crystal & space group & method & volume per atom [A^3/atom] \\
\hline
Eu$_3$Ga$_4$Si$_6$ & P-3m1 & PBE+U & 22.2 \\